DFT results

| compound | space group | case | method | remark | highest-frequency Γ mode without LO–TO splitting [cm-1] |
|---|---|---|---|---|---|
| alpha-PbO | P4/nmm | -0.8% uniaxial strain along [100] | rVV10 | without LO-TO splitting | 388 |
| S₆SnTiZr | Cm | - | MACE-MPA-0+D3(BJ) (machine-learned potential) | without LO-TO splitting | 337 |
| CuTiZr | P4/mmm | - | SevenNet-l3i5 (machine-learned potential) | without LO-TO splitting | 220 |
| FLaSe | P6̄m2 | - | r2SCAN meta-GGA | without LO-TO splitting | 305 |
| beta-Al2TiO5 | Cmcm | - | DFT (PBEsol) | without LO-TO splitting | 871 |
| GePdTi | F4̄3m | -1.5% biaxial strain in the (110) plane | DFT (PBEsol) | without LO-TO splitting | 263 |
| Na2MgSnSe4 | I-4 | at 1 GPa | DFT (PBEsol) | without LO-TO splitting | 317 |
| Br₂Sn | C2/m | - | rVV10 | without LO-TO splitting | 153 |
| InMgYZn₂ | I4̄m2 | - | DFT (PBEsol) | without LO-TO splitting | 264 |
| Al₇As₂P₄Sb | R3m | - | PET-OMat-S (machine-learned potential) | without LO-TO splitting | 448 |
| Ti6Al3C2N | Cm | +2.4% biaxial strain in the (010) plane | HSE06 hybrid DFT | without LO-TO splitting | 704 |
| Cu₃O₈V₂ | P1̄ | - | DFT (PBEsol) | doubtful: it relaxed to a cell whose proportions differ from the given one's by over 8%; without LO-TO splitting | 888 |
| Mg₅NiO₆ | C2/m | - | DFT (PBEsol) | without LO-TO splitting | 550 |
| CuInAl3GaS8 | R3m | - | r2SCAN meta-GGA | without LO-TO splitting | 425 |
| Al₄N₃P | P4̄3m | at 4 GPa | r2SCAN meta-GGA | without LO-TO splitting | 602 |
| C₄Cs₂KPt₂Rb | Cm | -3% biaxial strain in the (010) plane | HSE06 hybrid DFT | without LO-TO splitting | 1987 |
| SSe₂Sn₄Te | P2/m | - | DFT (PBEsol) | without LO-TO splitting | 158 |
| CoPt3 | Pm-3m | +2.4% shear strain between [110] and [001] | MEAM (force field) | without LO-TO splitting | 214 |
| GaV | Cmcm | - | DFT (PBEsol) | without LO-TO splitting | 316 |
| Ga₃Mg₂Ru | R3̄m | - | SevenNet-l3i5 (machine-learned potential) | without LO-TO splitting | 312 |
| TeCl3 | Cm | - | optB88-vdW | without LO-TO splitting | 296 |
| I₆MgPb₂ | C2/m | - | rVV10 | without LO-TO splitting | 188 |
| Mg₂Ti₃ | R3̄m | -0.8% biaxial strain in the (0001) plane | MACE-MPA-0 (machine-learned potential) | without LO-TO splitting | 276 |
| Y2C electride | R-3m | - | rev-vdW-DF2 | without LO-TO splitting | 365 |
| Au₂InSb | R3̄m | - | PET-OMat-S (machine-learned potential) | doubtful: it relaxed to a cell whose proportions differ from the given one's by over 8%; without LO-TO splitting | 100 |
| Cd₃Hg₂MgS₆ | P3m1 | +1.6% uniaxial strain along [11-20], other dimensions held | SevenNet-l3i5+D3(BJ) (machine-learned potential) | without LO-TO splitting | 336 |
| Al4SnSiS2 | I-4 | - | DFT (PBEsol) | without LO-TO splitting | 421 |
| Bi₂O₂S | Pnnm | +1% uniaxial strain along [001] | HSE06 hybrid DFT | without LO-TO splitting | 562 |
| S₂Se₆Te₂Ti₅ | P3m1 | +2% biaxial strain in the (0001) plane | r2SCAN+rVV10 | without LO-TO splitting | 346 |
| LiLu₂NbO₆ | R3 | - | MACE-MPA-0 (machine-learned potential) | without LO-TO splitting | 700 |
| Ir₄ScY | F4̄3m | - | HSE06 hybrid DFT | without LO-TO splitting | 235 |
| La2Rh | R-3m | - | DFT (PBEsol) | without LO-TO splitting | 134 |